Calculated properties

Au₃Ba₂GeZn₄ [P4̄m2], Ag_Au center (5-fold site), 6.67% Ag doping by r2SCAN meta-GGA => density of electronic states g(E) within roughly 0.4 eV on either side of the Fermi level 0.453 states/eV per atom